First-principles data

Crystal; Symmetry; System; Method; Remark; Result
the second transition state in the aqueous cleavage of the Si-H bond of Si(SiH3)3-H (a cluster model of silicon) by OH⁻; -; "1 further explicit water, etchant at 1 mol/L, associative path; at this point: Si-H breaks and H transfer"; ωB97M-V/SMD//B3LYP-D4; -; "Wiberg index of the scissile Si–H bond to the leaving group 0.13; IAO-derived charge of the silicon center 0.49 e; leaving H atom charge (IAO) -0.53 e"
substitutional Ti on W sites at the (103)[010] symmetric tilt grain boundary of C11b-WSi2; -; substituting for W on the boundary plane, one solute atom per 1.00 nm²; r²SCAN; not checked against measurements; segregation energy relative to a substitutional site in bulk WSi2 (negative = favorable segregation) -0.09 eV
hydroxylated (1-102) face of α-Al2O3 with 4.1 singly coordinated and 4.1 multiply coordinated OH groups per nm²; -; "band of the Al-O stretch of O bonded to three Al and Hf (mixed with the Al-O stretch of OH bonded to Al; one mode per cell) at the reacting site after the step O-H* + HfCl4 → O-HfCl3* + HCl, 1.2 nm² cell"; GGA-PBEsol; the product may have lower forms; average length of the stretching bonds 1.881 Å
tantalum disilicide (TaSi2); #180; freestanding 0.87-nm-thick (0001)-oriented thin film, 4 atomic layers, 300 K, current along [11-20]; RPBE on rescaled r²SCAN geometries; not checked against measurements; "G_ball/W (ΔEF = -0.2 eV) 6.67 G₀/nm; G_ball/W (ΔEF = -0.1 eV) 6.59 G₀/nm; G_ball/W (ΔEF = +0.1 eV) 6.84 G₀/nm; G_ball/W (ΔEF = +0.2 eV) 6.86 G₀/nm"
gold (Au); #225; Al solute substituting for Au at the 60° dislocation with Burgers vector 1/2⟨110⟩, Burgers vector 1/2⟨110⟩, line along ⟨110⟩, glide plane (111), one defect per 8.7 Å of line; GGA-PBEsol; -; "distance between Al and its closest neighboring atom at the core 2.67 Å; Löwdin Q(Al), core site -0.88 e; separation between the most favourable binding site and the centre of the dislocation core 3.5 Å; excess Voronoi cell volume at its preferred segregation site in the solute-free core -1.3 %"
4H-SiC(0001) surface with each topmost Si atom terminated by one H atom; -; etch step (*C)3Si• + SF4(g) → (*C)3SiF + SF3(g) (the dangling bond taking F from SF4), 0.98 nm² cell; HSE06-D3(BJ)//r²SCAN+rVV10; "a structure isn't fully relaxed; on the hexagonally stacked one of this polytype's two terraces"; "theoretical thin-slab band gap including surface states after the reaction step and removal of any gaseous product 3.42 eV; highest occupied energy level of the slab relative to vacuum after the reaction step and removal of any gaseous product -6.71 eV; lowest unoccupied orbital energy ε_LUMO of the slab relative to E_vac (post-step, any volatile product removed) -3.29 eV"
Si–N bond cleavage in the silicon nitride cluster model Si(NHSiH3)F2-NHSiH3 by F⁻ with NH4⁺ in aqueous solution; -; 3 further explicit waters, etchant at 1 mol/L, its parts already together, associative path; ωB97M-V/C-PCM//B3LYP-D4; "this method missed its lab check; a lower path may exist; ωB97M-V's Si-N barriers are far below those from measured etch rates"; "free energy of activation ΔG_act (25 °C, max. rise from reactants or any prior minimum) 51.5 kJ/mol; log10 of the Eyring rate constant per bond (s⁻¹) at 25 °C and 1 M preassociated etchant 3.8"
(2×1) phase of Cl-covered Ge(001); -; "reaction SiH4(g) + Cl* → SiH3* + HCl(g) (exchange with a surface group; the two bonds swap partners) at a surface Sn atom next to Ge, 2.56 nm² cell"; r²SCAN+rVV10; -; "d(Si–Sn) at the TS (bond formed) 2.90 Å; d(H–Cl) at the TS (bond formed) 1.90 Å; R(Si-H) in the transition-state geometry, bond broken 1.67 Å; R(Sn-Cl) in the transition-state geometry, bond broken 3.35 Å; minimum possible magnitude of the imaginary frequency at the saddle point 512 1/cm"
α-quartz SiO2(10-10) with 7.6 vicinal silanols per nm²; -; reaction O-H* + AlMe3 → O-AlMe2* + CH4 (first ligand exchange), 1.31 nm² cell; HSE06-D3(BJ)//r²SCAN+rVV10; not checked against measurements; "adsorption energy prior to reaction, negative for binding -1.15 eV; reaction energy ΔE, separated reactants → separated products -2.73 eV; ΔE_rxn from the separated reactants to the adsorbed products, prior to desorption -2.89 eV; energy cost of desorbing the gaseous product from the surface 0.16 eV"
BCl3 on clean monoclinic ZrO2(001); -; coverage 0.93 per nm², intact; rev-vdW-DF2//r²SCAN+rVV10; "not checked against measurements; the surface is metastable, as it has a lower form; at best metastable, as a reacted form is lower in r2SCAN+rVV10; a bond of the surface opens"; adsorption energy E_ads (negative = exothermic) -2.64 eV
amorphous Ga-Zn oxide (Ga:Zn = 1:1); -; Ga atom (bonded to 4 O at 1.79 to 1.94 Å), defect-free, quenched sample 6; HSE06 on r²SCAN geometries; "such values missed their lab check; a learned potential made the glass"; C_Q (e²qQ/h) of ⁷¹Ga 18.4 MHz
reaction 5 Ti(N(CH3)2)2Cl2(g) + 19 SiH2Cl2(g) → Ti5Si3(s) + 16 SiHCl3(g) + 10 CH3NCH2(g) + 16 H2(g); -; -; optB88-vdW//rev-vdW-DF2; this method missed its lab check, putting depositions too far uphill; "reaction energy without zero-point or thermal corrections 16.83 eV; ΔrG at 200 °C, pi = 1 bar for every gas 4.79 eV; ΔrG at 300 °C, pi = 1 bar for every gas 2.75 eV; ΔrG at 400 °C, pi = 1 bar for every gas 0.66 eV"